When Mg on Si's site next to a vacancy of O in alpha-quartz SiO2 (space group P3221) (net spin 0 μB at charge +2 and 1 μB at charge +1, in a metastable form at charge +1) is calculated with DD-r2SCAN (remark: it has rearranged away from the named sites; a lower electronic state was found; an unsure charge correction; one vibration describes it poorly; such barriers missed their lab check, and real ones can be far lower), the electron capture barrier from Marcus theory (initial charge state +2) is 0.26 eV, the classical hole capture barrier at charge +1 from the configuration coordinate diagram is 0.48 eV and the Marcus barrier height for hole trapping at the defect with charge +1 is 0.18 eV. We ran HISS on C-site S complexed with a Si vacancy in 4H-CSi (C_h–Si_k site pair, total magnetization 2 μ_B (q = 0) and 1 μ_B (q = -1)) (remark: the spin is unsure; such barriers missed their lab check, and real ones can be far lower) and found that its electron capture barrier from Marcus theory (initial charge state 0) is 0.57 eV and its Marcus barrier height for hole trapping at the defect with charge -1 is 1.72 eV. When Au on Ge's site in rutile GeO2 (space group P42/mnm) (net spin 0 μB at charge +1 and 1 μB at charge 0, in a metastable form at charge 0) is calculated with HISS (remark: the carrier changes its orbital on the way; such barriers missed their lab check, and real ones can be far lower), the electron capture barrier from Marcus theory (initial charge state +1) is 0.33 eV, the classical hole capture barrier at charge 0 from the configuration coordinate diagram is 0.34 eV and the Marcus barrier height for hole trapping at the defect with charge 0 is 0.30 eV. When Hf-site Ba complexed with H at an interstitial site in m-HfO2 (spin magnetic moments of 1 and 0 μB in charge states -2 and -3, respectively) is calculated with DFT-r2SCAN (remark: one charge is never the lowest (negative U); the host also self-traps holes; such barriers missed their lab check, and real ones can be far lower), the Marcus barrier height for hole trapping at the defect with charge -3 is 0.01 eV. We ran HISS on Sb at a substitutional site complexed with Te at a substitutional site in c-Si (spin magnetic moments of 1 and 0 μB in charge states +2 and +1, respectively) (remark: it has rearranged away from the named sites; the pair isn't bound at some charges; other motions may carry the capture; one vibration describes it poorly; such barriers missed their lab check, and real ones can be far lower) and found that its electron capture barrier from Marcus theory (initial charge state +2) is 0.12 eV. When In-site Au in bixbyite In2O3 (space group Ia-3, no. 206) (indium site having 6 oxygen neighbours, mean distance 2.18 Å, excess of spin-up over spin-down worth 0 μB at charge +2 and 1 μB at charge +1) is calculated with DFT-HSE06 (remark: one charge is never the lowest (negative U); the carrier changes its orbital on the way; such barriers missed their lab check, and real ones can be far lower), the electron capture barrier from Marcus theory (initial charge state +2) is 0.00 eV. We ran DFT-r2SCAN on Hf-site Mg complexed with H at an interstitial site in ordered Hf0.5Zr0.5O2 (space group Pc, no. 7) (spin magnetic moments of 0 and 1 μB in charge states +1 and 0, respectively) (remark: one charge is never the lowest (negative U); one vibration describes it poorly; the host also self-traps holes; from an extrapolated curve; such barriers missed their lab check, and real ones can be far lower) and found that its Marcus barrier height for hole trapping at the defect with charge 0 is 0.47 eV. When Ti-site Mg in anatase (O2Ti) (spin magnetic moments of 1 and 0 μB in charge states +1 and 0, respectively) is calculated with DD-r2SCAN (remark: the same atoms are lower as another defect; from an extrapolated curve; such barriers missed their lab check, and real ones can be far lower), the electron capture barrier from Marcus theory (initial charge state +1) is 0.40 eV. When Mg-site Os in rock-salt MgO (spin magnetic moments of 0 and 1 μB in charge states 0 and -1, respectively) is calculated with HISS (remark: from an extrapolated curve; such barriers missed their lab check, and real ones can be far lower), the electron capture barrier from Marcus theory (initial charge state 0) is 0.26 eV. We ran DFT-r2SCAN on an As vacancy in cubic AlAs (spin magnetic moments of 0 and 1 μB in charge states +3 and +2, respectively) (remark: one charge is never the lowest (negative U); other motions may carry the capture; such barriers missed their lab check, and real ones can be far lower) and found that its electron capture barrier from Marcus theory (initial charge state +3) is 0.69 eV. When Zn on Si's site in zinc-blende SiGe (space group F-43m) (an ordered alloy, net spin 2 μB at charge 0 and 1 μB at charge -1) is calculated with DFT-HSE06 (remark: the spin is unsure; depends on the cell's size; such barriers missed their lab check, and real ones can be far lower), the Marcus barrier height for hole trapping at the defect with charge -1 is 0.06 eV. When Al-site Tc in 2H-AlN (total magnetic moment 0 μB for q = 0 and 1 μB for q = -1, metastable configuration at q = -1) is calculated with DFT-HSE06 (remark: such barriers missed their lab check, and real ones can be far lower), the electron capture barrier from Marcus theory (initial charge state 0) is 0.09 eV. We ran DFT-r2SCAN on Co at a substitutional site in cubic diamond (C) (spin magnetic moments of 0 and 1 μB in charge states +1 and 0, respectively) (remark: such barriers missed their lab check, and real ones can be far lower) and found that its Marcus barrier height for hole trapping at the defect with charge 0 is 1.96 eV. When Ga-site Li complexed with F at an interstitial site in wurtzite GaN (spin magnetic moments of 0 and 1 μB in charge states -1 and -2, respectively) is calculated with HISS (remark: a lower electronic state was found; one vibration describes it poorly; from an extrapolated curve; such barriers missed their lab check, and real ones can be far lower), the electron capture barrier from Marcus theory (initial charge state -1) is 0.31 eV and the Marcus barrier height for hole trapping at the defect with charge -2 is 0.11 eV. We ran DFT-r2SCAN on As-site Se complexed with an As vacancy in zinc-blende AsGa (spin magnetic moments of 0 and 1 μB in charge states +2 and +1, respectively) (remark: one charge is never the lowest (negative U); the pair isn't bound at some charges; the carrier changes its orbital on the way; one vibration describes it poorly; such barriers missed their lab check, and real ones can be far lower) and found that its electron capture barrier from Marcus theory (initial charge state +2) is 0.01 eV, its classical hole capture barrier at charge +1 from the configuration coordinate diagram is 0.04 eV and its Marcus barrier height for hole trapping at the defect with charge +1 is 0.02 eV. When a Ga antisite on the Zn site complexed with an In vacancy in GaInO4Zn (space group P2/m, no. 10) (cation-ordered model, 6-fold O-coordinated In site, mean neighbour distance 2.19 Å, spin moment 1 μB at charge -1 and 0 μB at charge -2) is calculated with DFT-r2SCAN (remark: from an extrapolated curve; such barriers missed their lab check, and real ones can be far lower), the electron capture barrier from Marcus theory (initial charge state -1) is 0.36 eV, the classical hole capture barrier at charge -2 from the configuration coordinate diagram is 0.00 eV and the Marcus barrier height for hole trapping at the defect with charge -2 is 0.00 eV. We ran DFT-HSE06 on Zr-site Ni in m-O2Zr (spin magnetic moments of 1 and 2 μB in charge states -1 and -2, respectively) (remark: the host also self-traps holes; such barriers missed their lab check, and real ones can be far lower) and found that its Marcus barrier height for hole trapping at the defect with charge -2 is 0.01 eV.